r2SCAN-D4/SMD//B3LYP-D4 run on aqueous cleavage of the Si-O bond of Si(NH2)2(OH)-OSiH3 (a cluster model of silicon oxynitride) by HO2⁻ (keeping its O-O bond), 3 extra explicit H2O, [etchant] = 1 M, associative pathway (remark: this method missed its lab check; the change with temperature is unreliable; probably overstates the barrier, as another protonated group would leave first) finished: log10(k_Eyring/s⁻¹) per bond at 80 °C with 1 mol/L etchant = 3.6
binary-encounter-Bethe (BEB) theory on Hartree-Fock orbitals with an ωB97M-V threshold run on gaseous GaMeBr, name: bromo(methyl)gallium (remark: this method missed its lab check) finished: peak total electron-impact ionisation cross-section = 10.2 Å²
HSE06 on r2SCAN geometries run on amorphous In-Ga-Zn-O (In:Ga:Zn = 3:2:1), O atom (bonded to 2 In and 1 Ga; 3.44 Å from the defect) at an O vacancy (charge 0; the missing O was bonded to 1 In, 1 Ga and 1 Zn; nearest metals In at 1.8 Å, Ga at 2.5 Å, Zn at 2.6 Å, Zn at 2.7 Å and In at 3.3 Å) (remark: such values missed their lab check; a learned potential made the glass; it may ionize in a larger cell) finished: NQCC C_Q for ¹⁷O = 5.90 MHz
HSE06 run on zinc-blende gallium phosphide (F-43m), substitutional vanadium impurity at the Ga site, minimum-energy configuration at every charge state (remark: not checked against measurements) finished: charge-state transition level (0/-) referenced to the VBM = 1.62 eV, pressure coefficient of the energy separation from the VBM up to the (0/-1) level = 9 meV/GPa, rate of change with pressure of E_C − E_T for the (0/-1) level = -30 meV/GPa
DD-RSH-CAM run on hafnium oxide (P4_2/nmc), substitutional In impurity at the Hf site (In_Hf) finished: In off-site displacement, q = +1 = 0.14 Å
r2SCAN run on amorphous In-Zn oxide (In:Zn = 2:1), In atom (bonded to 6 O at 2.14 to 2.28 Å) (the lower in coupling of 2 such), defect-free, quenched sample 6 (remark: such values missed their lab check, which had only other elements; a learned potential made the glass) finished: C_Q(¹¹⁵In) = -134 MHz, EFG asymmetry parameter η = 0.31
PBEsol on r2SCAN geometries run on initially bare Cu(111), then modified (added Cl: 18.2 per nm²), recoil ejection of Cl from the surface, kick along the outward normal to the Cl atom, which has 2 Cl-Cu bonds to the surface and is outermost, 0.66 nm² cell at 0 K (remark: the same calculation in r2SCAN missed its lab check on differences between elements' cohesive energies) finished: unrelaxed removal energy of neutral Cl (all atoms fixed) = 4.08 eV
ωB97M-V/SMD//B3LYP-D4 run on aqueous cleavage of the Si-Si bond of SiH2(NH2)-SiH3 (a cluster model of silicon-rich nitride) by OH⁻, 3 extra explicit H2O, [etchant] = 1 M, associative pathway (remark: this method missed its lab check; the change with temperature is unreliable) finished: Gibbs free energy barrier at 80 °C (largest rise from the reactants or any preceding minimum) = 47.6 kJ/mol, log10(k_Eyring/s⁻¹) per bond at 80 °C with 1 mol/L etchant = 5.8
r2SCAN+rVV10 run on initially bare Si(111), with adatoms and rest atoms (2×2), after adsorbing 5.2 F per nm², 1.53 nm² cell (remark: a rebuilt layer, which a real surface needn't reach) finished: q_Si from Bader analysis before modification, averaged over surface Si that will bond to 1 added F = 0.12 e, mean QTAIM (Bader) atomic charge of surface Si in the modified surface, 1 added F attached = 0.90 e, starting mean length of the surviving Si–Si back bonds at surface Si to which 1 added F will be bonded = 2.406 Å, post-modification average Si–Si back-bond distance (unbroken bonds) at surface Si sites with 1 added F = 2.413 Å
B3LYP-D4/C-PCM run on intermediate in the aqueous oxidation of the Si-Ge bond of Si(GeH3)2(OH)-GeH3 (a cluster model of SiGe) by H2O2 with NH3, 3 further explicit waters, etchant at 1 mol/L, its parts already together, multistep oxidation; at this point: adduct finished: silicon–germanium separation along the bond to the leaving group = 2.427 Å
r2SCAN+rVV10 run on ClF3 adsorbate on a bare β-Si3N4(0001) slab, coverage 0.67 per nm², reacted: split into Cl (on N) and 3 × F (on Si), 3 Cl-F bonds opened (remark: the surface is metastable, as it has a lower form) finished: q_Bader(adsorbate), summed over its original atoms = -2.57 e, E_vac(after adsorption) − E_vac(before adsorption) = 0.33 eV, absolute net spin population of the adsorbate from Hirshfeld analysis = 0.00 μ_B
HSE06 run on interstitial O near the interface of amorphous Al2O3 on amorphous SiO2, 0.1 Å into the amorphous SiO2 from interface 2, bonded to 1 Al + 1 O at charge +1, bonded to 3 Al at charge -2 (remark: one site in one model; a metastable level; this method missed its lab check) finished: E − E_V of amorphous Al2O3 for the vertical -1 → -2 transition = 3.02 eV, E_relax after vertical transition (-1 → -2) = 1.79 eV, E − E_V of amorphous Al2O3 for the vertical -2 → -1 transition = 0.27 eV, E_relax after vertical transition (-2 → -1) = 0.96 eV, ΔQ between the relaxed geometries of charge states -1 and -2 = 4.2 amu^½ Å
HSE06 at r2SCAN's lattice run on cubic yttrium oxide, Hf–Al defect pair (Hf_Y–Al_Y), charge state +1, C1 symmetry (remark: the structure may be metastable in r2SCAN) finished: ⟨d(Al–O)⟩ over 3 O neighbors of the defect Al = 1.831 Å
binary-encounter-Bethe (BEB) theory on G0W0 levels//ωB97X-D3(BJ) run on gaseous ZrF2(OH)2, name: difluorodihydroxozirconium (remark: not checked against measurements) finished: ⟨σ_ion v⟩ for Maxwellian electrons at kT_e = 2 eV = 7.9e-17 m³/s, ⟨σ_ion v⟩ for Maxwellian electrons at kT_e = 3 eV = 9.7e-16 m³/s, ⟨σ_ion v⟩ for Maxwellian electrons at kT_e = 5 eV = 8.5e-15 m³/s, ⟨σ_ion v⟩ for Maxwellian electrons at kT_e = 10 eV = 5.4e-14 m³/s
optB86b-vdW on r2SCAN geometries run on cobalt disilicide (Fm-3m), substitutional Ca impurity at the Si site (Ca_Si), chemical potentials bounded by the elemental phases or spontaneous vacancy formation, competing compounds not considered (remark: not checked against measurements) finished: Ca impurity formation energy in the Co-rich limit, referenced to bulk Ca = 1.87 eV, Ca impurity formation energy in the Si-rich limit, referenced to bulk Ca = 2.54 eV
HSE06 run on B1 magnesium oxide, H–Ga defect pair (H_i–Ga_Mg), minimum-energy configuration at every charge state (remark: the pair may not be bound; not checked against measurements) finished: lowest eigenvalue of the elastic dipole tensor in charge state +2, with the Fermi level at the VBM (positive for lattice expansion) = 1.9 eV, intermediate principal component of the defect elastic dipole in charge state +2, Fermi energy at the valence-band maximum, positive for a defect that expands the host = 7.9 eV, elastic dipole tensor, max. principal value (q = +2, E_F at VBM, > 0 for expansion) = 7.9 eV